formula; symmetry; system; theory; result
GaSb; F-43m, no. 216; biaxial tension, ε_xx = ε_yy, σ_zz = 0, z ⊥ (111); r2SCAN; "mean in-plane true stress (at 12% biaxial strain) 8.39 GPa; mean in-plane true stress (at 14% biaxial strain) 8.86 GPa; mean in-plane true stress (at 16% biaxial strain) 9.18 GPa; mean in-plane true stress (at 18% biaxial strain) 9.34 GPa; mean in-plane true stress (at 20% biaxial strain) 9.37 GPa; mean in-plane true stress (at 22% biaxial strain) 9.34 GPa"
AlAs; F-43m; in biaxial tension in (111), equal strains in the plane, free along its normal; r2SCAN; "mean in-plane true stress (at 0.8% biaxial strain) 1.34 GPa; mean in-plane true stress (at 2% biaxial strain) 3.21 GPa; mean in-plane true stress (at 4% biaxial strain) 5.99 GPa; mean in-plane true stress (at 6% biaxial strain) 8.32 GPa; mean in-plane true stress (at 8% biaxial strain) 10.2 GPa; mean in-plane true stress (at 10% biaxial strain) 11.7 GPa"